When TaIBr₄ (space group P-1, #2) is calculated with r²SCAN, the magnetic moment per atom is 0.00 μB/atom.

We ran rev-vdW-DF2 on HfCu (space group Cmcm) and found that its magnetic moment per atom is 0.00 μB/atom.